MS-PBEl gives HfTaS3Te (P3m1) (remark: doubtful: it includes the strain energy of another functional's geometry) a formation enthalpy of -1.0 eV/atom.
DFT-PBEsol predicts that Cu6AlGe (P4/mmm) has a formation enthalpy of -0.1 eV/atom.
r2SCAN+rVV10 gives CsRbWO4 (I-4) a formation enthalpy of -2.3 eV/atom.
DFT (LDA) gives CoRu3Cu4 (P4mm) (remark: doubtful: it includes the strain energy of another functional's geometry) a formation enthalpy of 0.2 eV/atom.
DFT-HSE06 gives NbCo2NiSi5 (P3m1) (remark: doubtful: it includes the strain energy of another functional's geometry) a formation enthalpy of -0.4 eV/atom.
vdW-DF3-opt1 gives MgZnSeTe (R3m) a formation enthalpy of -0.7 eV/atom.
DFT (LDA) gives Mo2TaVSe8 (Pmm2) (remark: doubtful: it includes the strain energy of another functional's geometry) a formation enthalpy of -0.7 eV/atom.
DFT-HSE06 predicts that Zr8Ir5RhPd2 (Cm) (remark: doubtful: it includes the strain energy of another functional's geometry) has a formation enthalpy of -1.0 eV/atom.
WC predicts that PtCu6Al (P-6m2) (remark: doubtful: it includes the strain energy of another functional's geometry) has a formation enthalpy of -0.1 eV/atom.
mBEEF predicts that TiWNbC3 (P3m1) has a formation enthalpy of -0.4 eV/atom.
DFT-r2SCAN predicts that Bi2VAsO8 (I-4) has a formation enthalpy of -1.8 eV/atom.
DFT-HSE06 gives potassium lead tribromide (R-3c) a formation enthalpy of -1.4 eV/atom.
rSCAN gives KLiNb2O6 (Amm2) (remark: doubtful: it includes the strain energy of another functional's geometry) a formation enthalpy of -2.8 eV/atom.
DFT-HSE06 predicts that NaAu2PO4 (I-42m) (remark: doubtful: it includes the strain energy of another functional's geometry) has a formation enthalpy of -1.2 eV/atom.
RPA@r2SCAN gives Sc2InS (R-3m) a formation enthalpy of -1.3 eV/atom.
vdW-DF predicts that Ru2GeSi (P21) has a formation enthalpy of -0.2 eV/atom.
PET-OMat-S (machine-learned potential) predicts that MoAg (R-3m) has a formation enthalpy of 0.5 eV/atom.
r2SCAN+rVV10 predicts that Pb3Hg2S5 (I4/mmm) has a formation enthalpy of -0.5 eV/atom.
DFT-PBEsol gives Ni3Ir (Immm) a formation enthalpy of 0.1 eV/atom.
LAK gives Sb2RuFeO6 (Cm) (remark: doubtful: it includes the strain energy of another functional's geometry) a formation enthalpy of -1.4 eV/atom.
MACE-MPA-0 (machine-learned potential) gives Y6FeSb2 (P-62m) a formation enthalpy of -0.6 eV/atom.
rev-vdW-DF2 gives Sn3S4Te2 (P-3m1) a formation enthalpy of -0.3 eV/atom.
DFT-r2SCAN predicts that Ca3Al3Sn2NbO14 (P321) has a formation enthalpy of -2.8 eV/atom.
PET-OMat-S (machine-learned potential) predicts that Sr3Zn6Ga3PbGe2 (Fmm2) has a formation enthalpy of -0.4 eV/atom.